- WZn₆ [No. 225], neutral Zn antisite on the W site (Zn_{W}), 28 atoms per supercell: r²SCAN+D3(BJ)-ATM (remark: doubtful) density of states within about 0.4 eV of the Fermi energy 0.370 states/eV per atom
- Ta₃W₅ [No. 229]: PBEsol density of states within about 0.4 eV of the Fermi energy 0.529 states/eV per atom